Simulation summary

Crystal  System  Method  Remark  Result
surface reaction of acac ligands with adsorbed CH3OH to adsorbed Hacac and CH3O on Ru(10-15)  Hacac: acetylacetone (enol), acac: acetylacetonate  harmonic transition-state theory on r2SCAN+rVV10//rev-vdW-DF2  the same calculation in rev-vdW-DF2 missed its lab check on barriers; a lower minimum lies just before the saddle  common logarithm of the rate constant of the forward reaction in s⁻¹ per site, at 200 °C and unit coverages 9.2; common logarithm of the rate constant of the forward reaction in s⁻¹ per site, at 300 °C and unit coverages 9.7; common logarithm of the rate constant of the forward reaction in s⁻¹ per site, at 400 °C and unit coverages 10.0
MoCl5* → MoCl4* + Cl* on Mo(110) precovered with 5.3 H/nm²  1.12 nm² cell  harmonic transition-state theory on optB88-vdW//rev-vdW-DF2  the same calculation in rev-vdW-DF2 missed its lab check on clean surfaces' barriers; it may split as it lands; may be too fast, as any rise to the separated fragments isn't counted; further bonds break past the saddle  log10(kf/s⁻¹) at 200 °C 12.4; log10(kf/s⁻¹) at 300 °C 12.4; log10(kf/s⁻¹) at 400 °C 12.4